DFT results

PBEsol gives HfGeN2O (Cc) (-1.5% (001) biaxial strain, out-of-plane dimension fixed) an orientationally averaged effective hole mass (harmonic average) of 2.551 mₑ, a strain-induced change in total energy of 5.218 meV per atom and an avg. in-plane stress (+ = tension) of -2.911 GPa.
r2SCAN gives WMoTe4 (Amm2) (remark: doubtful) an orientationally averaged effective hole mass (harmonic average) of 1.452 mₑ.
TASK predicts that LaGaN2 (P3121) (uniaxial [0001] strain of -3.6%, laterally clamped) has an orientationally averaged effective hole mass (harmonic average) of 1.330 mₑ.
r2SCAN gives BScN2 (P-3m1) an orientationally averaged effective hole mass (harmonic average) of 0.619 mₑ.
HLE17 gives double perovskite strontium aluminum tantalate (remark: doubtful) an orientationally averaged effective hole mass (harmonic average) of 1.322 mₑ.
PBEsol predicts that HfSn3S6Se2 (C2) (remark: doubtful: the gap is so narrow that the bands may be inverted) has an orientationally averaged effective hole mass (harmonic average) of 0.513 mₑ.
PBEsol gives Mg2TiO4 (magnesium orthotitanate) (Imma) (under biaxial strain of -0.8% in the (010) plane) (remark: doubtful) an orientationally averaged effective hole mass (harmonic average) of 2.105 mₑ.
SG4 gives Cs2CeBr6 (P-3m1) (remark: doubtful) an orientationally averaged effective hole mass (harmonic average) of 1.526 mₑ.
r²SCAN-L gives H2HgF4 (C2/m) (remark: doubtful) an orientationally averaged effective hole mass (harmonic average) of 4.731 mₑ.
PBEsol predicts that CsAlSe2O8 (P-3m1) (under an applied pressure of 8 GPa) (remark: doubtful) has an orientationally averaged effective hole mass (harmonic average) of 1.700 mₑ.
EV93 gives Ca3CdO4 (Pmmm) (remark: doubtful) an orientationally averaged effective hole mass (harmonic average) of 1.141 mₑ.
r²SCAN+rVV10 gives CaB2F8 (P-3m1) (remark: doubtful) an orientationally averaged effective hole mass (harmonic average) of 6.963 mₑ.
r2SCAN gives Sr2ScAuO6 (Fm-3m) (at 3 GPa) (remark: doubtful) an orientationally averaged effective hole mass (harmonic average) of 2.257 mₑ.
r2SCAN gives GeSi13 (Cm) (uniaxial [010] strain of +1.6%, laterally clamped) an orientationally averaged effective hole mass (harmonic average) of 0.214 mₑ, a strain-induced change in total energy of 3.069 meV per atom and a tension-positive uniaxial stress of 3.011 GPa.
PBEsol gives Li12As2BiP (Imm2) (remark: doubtful: the gap is so narrow that the bands may be inverted) an orientationally averaged effective hole mass (harmonic average) of 0.382 mₑ.
AM05 predicts that Li3AgAl4O8 (R-3m) (remark: doubtful) has an orientationally averaged effective hole mass (harmonic average) of 1.530 mₑ.
PBEsol gives Al6BAs7 (R3m) an orientationally averaged effective hole mass (harmonic average) of 0.177 mₑ.
r2SCAN gives Cu2MnTiS4 (Fmm2) (cell parameters taken from Cu2MnZrS4) (remark: doubtful) an orientationally averaged effective hole mass (harmonic average) of 1.304 mₑ.
TASK gives Ca4N2HBr (R-3m) (remark: doubtful) an orientationally averaged effective hole mass (harmonic average) of 3.327 mₑ.
PBEsol predicts that CdHfF6 (R-3) (remark: doubtful) has an orientationally averaged effective hole mass (harmonic average) of 0.997 mₑ.
r2SCAN predicts that CsK2TlCl4 (P2/m) (under biaxial strain of +1.5% in the (010) plane) has an orientationally averaged effective hole mass (harmonic average) of 1.914 mₑ, an optical transition energy (median) of 9.454 eV, a strain-induced change in total energy of 1.169 meV per atom and an avg. in-plane stress (+ = tension) of 0.442 GPa.
PBEsol gives KLaSn2O6 (I-42m) (+2% (001) biaxial strain, out-of-plane dimension fixed) (remark: doubtful) an orientationally averaged effective hole mass (harmonic average) of 1.348 mₑ.
TASK predicts that BaSiV2O8 (P-3m1) (remark: doubtful) has an orientationally averaged effective hole mass (harmonic average) of 1.887 mₑ.
PBEsol predicts that Ba2Lu2S5 (Ima2) has an orientationally averaged effective hole mass (harmonic average) of 0.466 mₑ.
LDA gives chalcopyrite copper gallium sulfide (uniaxially strained by +1.5% along [100]) an orientationally averaged effective hole mass (harmonic average) of 0.393 mₑ. Experimentally, unstrained CuGaS2 (chalcopyrite, I-42d) has a hole mass of 0.69 m_e.
r²SCAN+rVV10 predicts that ZnCoS2 (P-4m2) has an orientationally averaged effective hole mass (harmonic average) of 2.100 mₑ, a G_Hill of 19.99 GPa, a Hill Young's modulus EH of 49.58 GPa, a frequency of the highest optical mode at Γ in the computed cell of 316.9 1/cm, a largest single-site spin moment (m_max) of 2.269 μ_B and an isotropic Poisson ratio (VRH) of 0.240.
PBEsol gives Cs2TeCl4I2 (I4/m) an orientationally averaged effective hole mass (harmonic average) of 2.450 mₑ, a G_Hill of 5.17 GPa, a Hill Young's modulus EH of 13.42 GPa, an elastic stiffness constant C11 of 19.44 GPa and an elastic stiffness constant C12 of 7.36 GPa.
r2SCAN predicts that ScAlO3 (scandium aluminate) (P63/mmc) has an orientationally averaged effective hole mass (harmonic average) of 0.921 mₑ.
HSE06+D3(BJ) predicts that C18H14N2S4 (P21/c) (+1% biaxial strain in the (100) plane, other dimensions held) (remark: doubtful) has an orientationally averaged effective hole mass (harmonic average) of 5.176 mₑ.
rVV10 gives C10H11NTe (P-1) (under an applied pressure of 1 GPa) an orientationally averaged effective hole mass (harmonic average) of 2.215 mₑ.
LDA predicts that CH7Ga3O (P-1) (remark: doubtful) has an orientationally averaged effective hole mass (harmonic average) of 0.750 mₑ.
PBEsol gives AlP (aluminum phosphide) (F-43m) (cell parameters taken from AlAs) an orientationally averaged effective hole mass (harmonic average) of 0.307 mₑ.